Computed values

Formula, Space group, Theory, Result
Au2 Ga2 Hf1 Sc1, P-6m2, r2SCAN, "ε″ (interband, 3 eV) 14; ε″ (interband, 5 eV) 10"
Ag1 As1 Ba1 S3, C2/m, r2SCAN+rVV10, ΔE_hull 61 meV per atom; E_coh 3.89 eV atom⁻¹; crystallographic density Dx 4.63 g cm⁻³